First-principles data

r2SCAN-D4/SMD//B3LYP-D4 with 12 explicit outer waters run on [As(OH)₃] = [AsO(OH)₂]⁻ + H⁺ in aqueous solution (remark: the same calculation in ωB97M-V/SMD missed its lab check; the method's mean absolute error on like measurements is 2.6 log units; a structure keeps a stray imaginary mode) finished: acid dissociation constant (pKa) at 25 °C = 7.0
ωB97X-D3(BJ) run on reactant-side complex on the gas-phase potential energy surface for MoO₂Br₂ + Si(CH₃)(OSiH₃)₃ → MoO(OSi(OSiH₃)₃)(CH₃)Br₂, singlet; second reactant: a molecular model of a methyl; surface modeled: a low-k organosilicate finished: d(Si–C) for the bond broken by the reaction = 1.84 Å, MBO(Si–C) for the bond broken during the reaction = 1.26, Mo–C distance (bond formed in the reaction) = 4.05 Å, Mayer bond order of the Mo–C bond formed in the reaction = 0.00, Si–O distance (bond formed in the reaction) = 3.03 Å, Mayer bond order of the Si–O bond formed in the reaction = 0.00
ωB97M-V/SMD//B3LYP-D4 run on the aqueous cleavage of the Si-O bond of Si(CH3)(OH)2-OSi(OH)3 (a cluster model of a low-k organosilicate) by HF with H3O⁺, 3 further explicit waters, etchant at 1 mol/L, its parts already together, associative path (remark: this method missed its lab check; the change with temperature is unreliable) finished: activation free energy at 80 °C (largest rise from the reactants or any earlier minimum) = 65.7 kJ/mol, log10(k_Eyring/s⁻¹) per bond at 80 °C with 1 mol/L pre-associated etchant = 3.2
ωB97M-V//ωB97X-D3(BJ) run on gas-phase electron-impact dissociative ionization e + WF₅Cl → WF₄Cl⁺ + F + 2e (remark: not checked against measurements) finished: thermochemical threshold at 0 K = 13.53 eV